Q: What does r²SCAN give for Al5FrS8 [C2/m]?
A: The hole effective mass at 2° from the normal to the ab plane is 0.37 m0, the valence-band hole effective mass at an angle of 2° to a is 3.0 m0 and the effective mass of holes in the b direction is 3.3 m0.

Task: estimate the r2SCAN+U result for As2CrCsO7 [P2_1/c].
Answer: effective mass of holes in the c direction 3.9 m0 and effective mass of holes in the b direction 14 m0

Task: estimate the r2SCAN+rVV10 result for Mo3Se8W [P-6m2].
Answer: valence-band hole effective mass within the ab plane 0.83 m0 and effective mass of holes in the c direction 5.5 m0

Task: estimate the r2SCAN+rVV10 result for C10H10N2O4 [P21/c].
Answer: hole mass 15° off [10−1] 9.6 m0 and hole mass 4° off [101] 24 m0

Q: What does r2SCAN+rVV10 give for C12H19BiN2O4S [Pc]?
A: The hole effective mass at 6° from the normal to the ab plane is 6.1 m0, the effective mass of holes in the b direction is 11 m0 and the valence-band hole effective mass at an angle of 6° to a is 11 m0.

Task: estimate the r²SCAN result for Gd211 [Pnma].
Answer: effective mass of holes in the b direction 2.5 m0 and hole effective mass along a 5.3 m0

Task: estimate the r2SCAN+rVV10 result for BiFrSe2 [R-3m].
Answer: valence-band hole effective mass within the ab plane 0.73 m0 and effective mass of holes in the c direction 1.6 m0

Q: What does r²SCAN give for BiF8Hg2K [Pmmm]?
A: The effective mass of holes in the b direction is 1.6 m0 and the hole effective mass along a is 5.5 m0.

Q: What does r2SCAN+rVV10 give for CsVH2Cl8 [C2/m]?
A: The effective mass of holes in the b direction is 0.75 m0 and the hole effective mass along a is 6.3 m0.

Task: estimate the r2SCAN+rVV10 result for C14H11BrClNO [P-1].
Answer: hole mass 6° off [1−11] 0.89 m0 and valence-band hole effective mass at an angle of 27° to a 12 m0

Q: What does r2SCAN+rVV10 give for C28H26Mn2N4O10 [P-1]?
A: The hole mass 19° off [1−11] is 17 m0.

Q: What does r2SCAN+rVV10 give for Cs3Np3Se8Zr [R-3m]?
A: The valence-band hole effective mass within the ab plane is 0.78 m0 and the effective mass of holes in the c direction is 30 m0.

Q: What does r²SCAN give for potassium nitrite [Cm]?
A: The hole mass 17° off [101] is 1.8 m0, the hole mass 14° off [10−1] is 8.5 m0 and the effective mass of holes in the b direction is 19 m0.

Q: What does r2SCAN+U+rVV10 give for Br8CoK3Na3 [R-3m]?
A: The valence-band hole effective mass within the ab plane is 3.9 m0 and the effective mass of holes in the c direction is 11 m0.

Task: estimate the r2SCAN+rVV10 result for Cl6NaRbTh [P-31c].
Answer: valence-band hole effective mass within the ab plane 25 m0 and effective mass of holes in the c direction 16 m0

Q: What does r²SCAN give for F8Sr2Zr [C2/m]?
A: The effective mass of holes in the b direction is 12 m0, the hole effective mass at 6° from the normal to the ab plane is 18 m0 and the valence-band hole effective mass at an angle of 6° to a is 50 m0.

Q: What does r²SCAN give for HfMgO6Te [P-31c]?
A: The valence-band hole effective mass within the ab plane is 9.9 m0 and the effective mass of holes in the c direction is 2.0 m0.

Q: What does r2SCAN+rVV10 give for F6H2Rh [C2/c]?
A: The hole effective mass at 4° from the normal to the ab plane is 11 m0.

Q: What does r²SCAN give for Ag3F8V [C222]?
A: The effective mass of holes in the c direction is 1.6 m0, the hole effective mass along a is 2.7 m0 and the effective mass of holes in the b direction is 6.6 m0.

Q: What does r2SCAN+rVV10 give for Cl6K2LaRb [R3]?
A: The valence-band hole effective mass within the ab plane is 35 m0.

Task: estimate the r2SCAN+U result for NaCoAsO4 [R-3].
Answer: valence-band hole effective mass within the ab plane 10 m0

Q: What does r2SCAN+U give for FO3V2 [Imma]?
A: The effective mass of holes in the b direction is 2.5 m0, the hole effective mass along a is 2.8 m0 and the effective mass of holes in the c direction is 2.9 m0.

Task: estimate the r2SCAN+U+rVV10 result for Mn(HSO4)2·H2O [P2_1/c].
Answer: effective mass of holes in the b direction 2.8 m0

Q: What does r2SCAN+U give for ZnFeSn2O6 [P1]?
A: The m_h* (20° from b) is 32 m0.